Computed values

According to r²SCAN+rVV10, orthorhombic PdS2 (Pbca) (remark: may be too low, without LO-TO splitting) has a high-frequency edge of the phonon DOS of 479 cm-1.

According to r2SCAN, Na₅ReO₆ (No. 12) has a high-frequency edge of the phonon DOS of 783 cm-1, an average phonon frequency ⟨ω⟩ of 328 cm-1, an equivalent Debye temperature for the first phonon frequency moment of 630 K, a maximum phonon gap width Δω_max of 36 cm-1, a zero-point energy of 61.1 meV/atom and a constant-volume specific heat capacity at 298 K of 0.599 J/(g K).

At the r²SCAN+U level, LiLa₂FeO₆ (No. 148) shows a high-frequency edge of the phonon DOS of 688 cm-1, an average phonon frequency ⟨ω⟩ of 335 cm-1, an equivalent Debye temperature for the first phonon frequency moment of 643 K, a maximum phonon gap width Δω_max of 22 cm-1, a zero-point energy of 62.4 meV/atom and a constant-volume specific heat capacity at 298 K of 0.448 J/(g K).

According to r²SCAN+U, Sr₃Co₂NbO₉ (No. 5) (remark: has imaginary modes; may be too low, without LO-TO splitting) has a high-frequency edge of the phonon DOS of 848 cm-1.

At the r2SCAN level, ScNiGe (Pnma) shows a high-frequency edge of the phonon DOS of 293 cm-1, an average phonon frequency ⟨ω⟩ of 185 cm-1, an equivalent Debye temperature for the first phonon frequency moment of 354 K, a maximum phonon gap width Δω_max of 0 cm-1, a zero-point energy of 34.3 meV/atom and a constant-volume specific heat capacity at 298 K of 0.395 J/(g K).

At the r²SCAN+U level, Fe₃TeO₈ (No. 3) (remark: may be too low, without LO-TO splitting) shows a high-frequency edge of the phonon DOS of 746 cm-1.

According to r²SCAN+rVV10, SrCa2Se3 (P-3m1) has a high-frequency edge of the phonon DOS of 259 cm-1, a maximum ωLO(Γ) of 259 cm-1, an average phonon frequency ⟨ω⟩ of 143 cm-1, an equivalent Debye temperature for the first phonon frequency moment of 274 K, a maximum phonon gap width Δω_max of 0 cm-1 and a zero-point energy of 26.5 meV/atom.

According to r2SCAN, europium(II) thiocyanate (No. 15) has a high-frequency edge of the phonon DOS of 2108 cm-1, a maximum ωLO(Γ) of 2108 cm-1, an average phonon frequency ⟨ω⟩ of 449 cm-1, an equivalent Debye temperature for the first phonon frequency moment of 862 K, a maximum phonon gap width Δω_max of 1251 cm-1 and a zero-point energy of 83.5 meV/atom.

At the r2SCAN level, CaCuIrO₅ (No. 1) (remark: may be too low, without LO-TO splitting) shows a high-frequency edge of the phonon DOS of 729 cm-1.

According to r2SCAN, SrAlSi (No. 187) has a high-frequency edge of the phonon DOS of 435 cm-1, an average phonon frequency ⟨ω⟩ of 199 cm-1, an equivalent Debye temperature for the first phonon frequency moment of 381 K, a maximum phonon gap width Δω_max of 0 cm-1, a zero-point energy of 37.0 meV/atom and a constant-volume specific heat capacity at 298 K of 0.477 J/(g K).

At the r2SCAN level, ScGaO3 (P63cm) shows a high-frequency edge of the phonon DOS of 734 cm-1, a maximum ωLO(Γ) of 734 cm-1, an average phonon frequency ⟨ω⟩ of 381 cm-1, an equivalent Debye temperature for the first phonon frequency moment of 731 K, a maximum phonon gap width Δω_max of 0 cm-1 and a zero-point energy of 70.9 meV/atom.

At the r2SCAN level, Ba₂CuTeO₆ (No. 2) shows a high-frequency edge of the phonon DOS of 707 cm-1, a maximum ωLO(Γ) of 707 cm-1, an average phonon frequency ⟨ω⟩ of 301 cm-1, an equivalent Debye temperature for the first phonon frequency moment of 577 K, a maximum phonon gap width Δω_max of 64 cm-1 and a zero-point energy of 56.0 meV/atom.

According to r2SCAN, lutetium digermanate (No. 92) has a high-frequency edge of the phonon DOS of 912 cm-1, a maximum ωLO(Γ) of 912 cm-1, an average phonon frequency ⟨ω⟩ of 376 cm-1, an equivalent Debye temperature for the first phonon frequency moment of 721 K, a maximum phonon gap width Δω_max of 119 cm-1 and a zero-point energy of 69.8 meV/atom.

At the r2SCAN level, Na₂Mg₂P₃O₉N (No. 198) shows a high-frequency edge of the phonon DOS of 1215 cm-1, a maximum ωLO(Γ) of 1214 cm-1, an average phonon frequency ⟨ω⟩ of 486 cm-1, an equivalent Debye temperature for the first phonon frequency moment of 933 K, a maximum phonon gap width Δω_max of 127 cm-1 and a zero-point energy of 90.5 meV/atom.

According to r²SCAN+U, Ba₂CaFeO₆ (No. 225) (remark: may be too low, without LO-TO splitting) has a high-frequency edge of the phonon DOS of 679 cm-1.

According to r²SCAN+U, Mg14ZnCoO16 (P4/mmm) has a high-frequency edge of the phonon DOS of 687 cm-1, a maximum ωLO(Γ) of 684 cm-1, an average phonon frequency ⟨ω⟩ of 386 cm-1, an equivalent Debye temperature for the first phonon frequency moment of 740 K, a maximum phonon gap width Δω_max of 0 cm-1 and a zero-point energy of 71.8 meV/atom.